DFT results

Q: What does PBEsol give for Co$_3$HfIn$_3$Zn$_3$Zr$_2$ in Imm2, No. 44 ((001) plane strained biaxially by +0.5%)?
A: The ΔE vs. the undeformed cell is 0.245 meV per atom and the average in-plane stress (σ$_{xx}$ + σ$_{yy}$)/2 (tensile > 0) is 0.503 GPa.

Q: What does r2SCAN give for Li$_3$TaO$_4$ (lithium orthotantalate) in C2/m, No. 12?
A: The smallest first-neighbour distance of oxygen is 1.938 Å and the maximum first-shell bond length around oxygen is 2.371 Å.

Q: What does HSE06 give for As$_2$SSc$_3$ in Immm, No. 71 ((100) plane strained biaxially by -1%) (remark: doubtful: the average over energy may be far from the value at the Fermi level itself, and can even change the other way)?
A: The electronic density of states near the Fermi level (within about 0.2 eV) is 0.224 states/eV per atom.

Q: What does PBEsol give for Ba$_5$OSb$_2$Se in P4/mmm, No. 123?
A: The V/N is 35.8 Å³/atom.